Task: estimate the r²SCAN result for Hf2Zr2Tl2C3 in P-3m1, trigonal.
Answer: ρ_calc 10.83 g/cm³, energy above the lowest-energy combination of other phases 71 meV atom⁻¹, E_coh per atom 6.44 eV/atom and DOS(EF) 0.49 per eV per atom